Computed values

Compound  Symmetry  Theory  Largest atomic moment [μB]  Magnetisation [T]  Lead of parallel spins over the best other order [meV per magnetic atom]
Cs2MnI4  Pnma  r²SCAN+U+rVV10  4.48  0.00  -1